Calculated properties

compound  symmetry  theory  bulk modulus K [GPa]
TaAu5 intermetallic  P-62m  EAM (force field)  150
RhAu2Zn3 intermetallic  P4/mmm  PBEsol  157
Sr3NF3  P2_1/m  PBEsol  56
MoNi2 intermetallic  P6/mmm  MACE-MPA-0 (machine-learned potential)  260